First-principles data

At the r2SCAN meta-GGA level, monoclinic ZnAl2SnN4 in Pc, #7 shows a calculated smallest direct gap of 2.40 eV. At the HSE06 hybrid DFT level, MgCdS2 in P3m1 shows a calculated smallest direct gap of 2.60 eV. According to HSE06 hybrid DFT, Cs6Cd6Te11 in P1 has a calculated smallest direct gap of 1.01 eV. At the HSE06 hybrid DFT level, monoclinic BaLaNb2O3N3 in Pc, #7 shows a calculated smallest direct gap of 2.37 eV, a calculated Eg (with SOC) of 2.36 eV, a theoretical density of 6.66 g cm⁻³ and a formation energy with respect to competing phases of 10 meV per atom. At the HSE06 hybrid DFT level, cubic BeAlB3O7 in P-43m, #215 shows a calculated smallest direct gap of 9.30 eV. At the HSE06 hybrid DFT level, tetragonal CdBeSe2 in I-42d, #122 shows a calculated smallest direct gap of 2.78 eV, a calculated Eg (with SOC) of 2.66 eV, a theoretical density of 5.23 g cm⁻³ and a formation energy with respect to competing phases of 35 meV per atom. When TlAgS2 (phase not stated) is measured, the band gap is 1.1 eV. At the HSE06 hybrid DFT level, TlAgS2 in I-42d shows a calculated smallest direct gap of 0.38 eV and a calculated Eg (with SOC) of 0.39 eV. At the HSE06 hybrid DFT level, tetragonal Cu2ZnTiS4 in I-4, #82 shows a calculated smallest direct gap of 2.21 eV, a theoretical density of 3.97 g cm⁻³ and a formation energy with respect to competing phases of 52 meV per atom.